non-crystalline InGaZnO$_4$, O atom (bonded to 1 Ga and 2 Zn; 3.22 Å from the defect) at interstitial H (charge +1; as a hydroxyl; nearest metals Zn at 2.4 Å, Ga at 2.5 Å, In at 2.8 Å, In at 2.9 Å and Zn at 2.9 Å) by HSE06 on r2SCAN geometries (remark: such values missed their lab check; a learned potential made the glass; includes a lasting rearrangement of the glass) => ¹⁷O NMR quadrupolar coupling parameter C_Q 6.58 MHz
Si-terminated IrSi(011) slab (axes b < a < c) carrying adsorbed CH$_3$NCH$_2$ by r2SCAN+rVV10//rev-vdW-DF2 (remark: the same calculation in rev-vdW-DF2 missed its lab check on binding energies) => adsorption free energy in the harmonic approximation at 200 °C and 10 Pa -0.67 eV, adsorption free energy in the harmonic approximation at 300 °C and 10 Pa -0.41 eV, adsorption free energy in the harmonic approximation at 400 °C and 10 Pa -0.14 eV